First-principles data

boron thiophosphate (I222) by r2SCAN+rVV10 → net magnetization 0.00 μ_B/atom
Sr16MoSi7O32 (P1), (010) facet by DFT-PBEsol → γ_surf 0.72 J m⁻²
Cd3ZnTe4 (P-43m) by DD-r2SCANH with spin-orbit coupling → calculated bandgap energy 1.71 eV
Y4CO3 (Pm-3m) by DFT (r2SCAN) → heat of formation -2.54 eV per atom
Hf2MnSi2 (P4/mbm) by DFT (r2SCAN) → cell volume per atom 16.3 Å3/atom
Pd8Ga2Te (Imma), (031) facet by DFT (r2SCAN) → γ_surf 1.15 J m⁻²
SrCoSi (P4/nmm), no spin by DFT (r2SCAN) → calculated density 4.23 g/cm3, cohesive energy per atom 4.14 eV per atom, D(EF) 0.482 per eV per atom
Th3Sn2N2 (C2/m) by DFT (r2SCAN) → modulus of elasticity in shear 44 GPa, Young's modulus E 113 GPa
WSiO5 (Pnma) by hybrid DFT (HSE06) → calculated minimum vertical gap between the valence and conduction bands 3.31 eV, calculated Eg (with SOC) 3.23 eV
TlAsSe2 (P2_1/c) by DFT (r2SCAN) → heat of formation -0.29 eV per atom
DyIrSi (Pnma) by DFT (r2SCAN) → modulus of elasticity in shear 78 GPa, Young's modulus E 201 GPa
Rb5As2Br2 (C2/m) by r2SCAN+rVV10 → bulk elastic modulus 12 GPa
BiGa8Ge3Br32 (C2/m) by rev-vdW-DF2 → calculated density 4.04 g/cm3, E_compound − E_competing phases 36 meV atom⁻¹
Ba2Ho(BO3)2Cl (P21/m) by r2SCAN+rVV10 → splitting between the lowest and next conduction bands at the conduction band minimum 0.03 eV, smallest energy separation to the next band among states near the valence band maximum 0.03 eV, minimum eigenvalue of the hole effective-mass tensor 2.05 mₑ, effective hole mass mh* along the direction of largest mass 13.33 mₑ, energy separation between the VBM and the opposite-spin valence band edge 0.00 eV, vertical energy spacing from the valence band edge to the next band below 0.22 eV
Ag2InBSe4 (I-4), (100) facet by r2SCAN+rVV10 → γ_surf 0.68 J m⁻²
ordered Hg0.25Zn0.75O (Pmn2_1), Ag_i center by DFT (r2SCAN) → effective volume of one added silver atom 21.7 Å3, net spin moment change of the simulation cell after inserting one silver atom 0.00 Bohr magnetons